Within r2SCAN, a neutral P vacancy (next to 7 Mg) in CaMg5P4 (P-3m1) (40-atom cell) is found to have a mean outward relaxation of the nearest neighbours around the defect of -0.020 Å and a maximum change in position of a host atom of 0.283 Å.
Within r2SCAN+D3(BJ), a neutral Pt-site vacancy (v_Pt) (site 2 of 4) in VPt₄SSe₉ (P3m1, trigonal) (45-atom cell) is found to have a mean outward relaxation of the nearest neighbours around the defect of 0.037 Å and a maximum change in position of a host atom of 0.295 Å.
Within r2SCAN, a neutral Se-site vacancy (VSe) in Bi₃Se₃O (P6₃/m, hexagonal) (28-atom cell) is found to have a mean outward relaxation of the nearest neighbours around the defect of -0.246 Å and a maximum change in position of a host atom of 1.220 Å.
Within HSE06, a neutral In vacancy (site 2 of 2) in ScIn2N3 (P3m1) (24-atom cell) is found to have a mean outward relaxation of the nearest neighbours around the defect of 0.224 Å and a maximum change in position of a host atom of 0.290 Å.
A neutral Mn antisite on the Ge site (MnGe) (10-fold site) in Mn₁₂Ge₅ (R32, rhombohedral) (34-atom cell) was studied in r2SCAN, where its mean outward relaxation of the nearest neighbours around the defect equals 0.008 Å and its maximum change in position of a host atom equals 0.121 Å.
Within r2SCAN, a neutral Al-site vacancy (VAl) (next to 4 Ag, 6 Al and 2 Cu) in Ag₃Cu₂Al₅ (Cm, monoclinic) (30-atom cell) is found to have a mean outward relaxation of the nearest neighbours around the defect of -0.031 Å and a maximum change in position of a host atom of 0.161 Å.
A neutral Mg vacancy in RbKMg2Bi2 (P4mm) (24-atom cell) was studied in r2SCAN, where its mean outward relaxation of the nearest neighbours around the defect equals -0.003 Å and its maximum change in position of a host atom equals 0.146 Å.
Within r2SCAN, a neutral W-site vacancy (VW) in WRu₃Ge₄ (R3, rhombohedral) (32-atom cell) is found to have a mean outward relaxation of the nearest neighbours around the defect of -0.080 Å and a maximum change in position of a host atom of 0.241 Å.
Within PBEsol, a neutral Co vacancy (next to 5 Ag, 2 Co and 5 Cu) in Co2Ag3Cu2 (Cm) (35-atom cell) is found to have a mean outward relaxation of the nearest neighbours around the defect of -0.003 Å and a maximum change in position of a host atom of 0.211 Å.
Within r2SCAN, a neutral W vacancy (next to 3 C and 3 N) in TiWCN (P3) (36-atom cell) (remark: doubtful: the cells may differ in a second way, such as a distortion that only some of them made, so their differences needn't come from the stated change) is found to have a mean outward relaxation of the nearest neighbours around the defect of 0.191 Å and a maximum change in position of a host atom of 0.313 Å.
A neutral Hg-on-Cu antisite in CuHgF5 (P-1) (28-atom cell) was studied in PBEsol, where its mean outward relaxation of the nearest neighbours around the defect equals 0.234 Å and its maximum change in position of a host atom equals 0.711 Å.
Within r2SCAN, a neutral Ag-site vacancy (VAg) (site 4 of 4) in Ag₇Al (P1̄, triclinic) (24-atom cell) is found to have a mean outward relaxation of the nearest neighbours around the defect of -0.037 Å and a maximum change in position of a host atom of 0.101 Å.
A neutral Cd-site vacancy (VCd) in KCdCO₃F (P6̄c2, hexagonal) (42-atom cell) was studied in r2SCAN, where its mean outward relaxation of the nearest neighbours around the defect equals 0.330 Å and its maximum change in position of a host atom equals 0.472 Å.
Within r2SCAN, a neutral Pd-site vacancy (VPd) in ThPdPb (F4̄3m, cubic) (24-atom cell) is found to have a mean outward relaxation of the nearest neighbours around the defect of -0.055 Å and a maximum change in position of a host atom of 0.092 Å.
Within r2SCAN, a neutral Zr antisite on the Y site (ZrY) in YZrB₄ (P6/mmm, hexagonal) (24-atom cell) is found to have a mean outward relaxation of the nearest neighbours around the defect of -0.030 Å and a maximum change in position of a host atom of 0.031 Å.
A neutral Sn vacancy (site 1 of 5) in Sn7ZnO8 (Amm2) (32-atom cell) was studied in r2SCAN+D3(BJ), where its mean outward relaxation of the nearest neighbours around the defect equals 0.254 Å and its maximum change in position of a host atom equals 0.349 Å.
Within PBEsol, a neutral Te antisite on the Sb site (TeSb) in NpSbTe (P4/nmm, tetragonal) (24-atom cell) is found to have a mean outward relaxation of the nearest neighbours around the defect of 0.018 Å and a maximum change in position of a host atom of 0.046 Å.
Within HSE06, a neutral O vacancy in GaPOS3 (P1) (36-atom cell) is found to have a mean outward relaxation of the nearest neighbours around the defect of -0.217 Å and a maximum change in position of a host atom of 0.305 Å.
Within r2SCAN, a neutral Ba-site vacancy (VBa) (8-fold site) in Ba₂HgAsSb (P1̄, triclinic) (30-atom cell) is found to have a mean outward relaxation of the nearest neighbours around the defect of 0.017 Å and a maximum change in position of a host atom of 0.256 Å.
A neutral Mn-site vacancy (VMn) in MnWN₂ (P6₃/mmc, hexagonal) (32-atom cell) was studied in PBEsol, where its mean outward relaxation of the nearest neighbours around the defect equals 0.044 Å and its maximum change in position of a host atom equals 0.096 Å.
A neutral As-site vacancy (VAs) in Ga₆N₂P₃As (P3m1, trigonal) (48-atom cell) was studied in r2SCAN, where its mean outward relaxation of the nearest neighbours around the defect equals -0.127 Å and its maximum change in position of a host atom equals 0.322 Å.
Within r2SCAN, a neutral Sb antisite on the P site (SbP) (site 1 of 2) in In₅P₃Sb₂ (C2, monoclinic) (30-atom cell) is found to have a mean outward relaxation of the nearest neighbours around the defect of 0.198 Å and a maximum change in position of a host atom of 0.212 Å.
A neutral Ga antisite on the Al site (GaAl) (site 3 of 3) in InGa₃Al₃N₇ (R3m, rhombohedral) (42-atom cell) was studied in r2SCAN, where its mean outward relaxation of the nearest neighbours around the defect equals 0.051 Å and its maximum change in position of a host atom equals 0.051 Å.
A neutral Al-site vacancy (VAl) (site 4 of 4) in InAl₂As₃ (P3m1, trigonal) (36-atom cell) was studied in r2SCAN, where its mean outward relaxation of the nearest neighbours around the defect equals -0.570 Å and its maximum change in position of a host atom equals 2.146 Å.
A neutral Sr-site vacancy (VSr) in Sr₃Pt₄Zn₄ (I4̄2m, tetragonal) (33-atom cell) was studied in PBEsol, where its mean outward relaxation of the nearest neighbours around the defect equals -0.050 Å and its maximum change in position of a host atom equals 0.185 Å.
Within r2SCAN, a neutral Ca-site vacancy (VCa) in Ca₂Pt₄CuGe₃ (P4̄m2, tetragonal) (30-atom cell) is found to have a mean outward relaxation of the nearest neighbours around the defect of -0.018 Å and a maximum change in position of a host atom of 0.073 Å.
A neutral Sr vacancy in SrSc2Te4 (P21/m) (28-atom cell) was studied in r2SCAN, where its mean outward relaxation of the nearest neighbours around the defect equals -0.211 Å and its maximum change in position of a host atom equals 0.780 Å.
Within r2SCAN, a neutral In-site vacancy (VIn) in Ti₅InGa₂ (I4/mcm, tetragonal) (32-atom cell) is found to have a mean outward relaxation of the nearest neighbours around the defect of -0.267 Å and a maximum change in position of a host atom of 1.212 Å.
A neutral Bi-on-Pd antisite (site 4 of 4) in V2Pd9Bi (P4/mmm) (24-atom cell) was studied in PBEsol, where its mean outward relaxation of the nearest neighbours around the defect equals 0.075 Å and its maximum change in position of a host atom equals 0.246 Å.
Within r2SCAN, a neutral Sr-site vacancy (VSr) in Sr₂Ag₃InGa₄ (P4̄m2, tetragonal) (30-atom cell) is found to have a mean outward relaxation of the nearest neighbours around the defect of -0.013 Å and a maximum change in position of a host atom of 0.058 Å.
A neutral As vacancy in MnRu2As (P4/mmm) (32-atom cell) was studied in r2SCAN, where its mean outward relaxation of the nearest neighbours around the defect equals 0.100 Å and its maximum change in position of a host atom equals 0.192 Å.
Within r2SCAN, a neutral O-site vacancy (VO) in rutile-type IrO₂ (24-atom cell) is found to have a mean outward relaxation of the nearest neighbours around the defect of -0.133 Å and a maximum change in position of a host atom of 0.212 Å.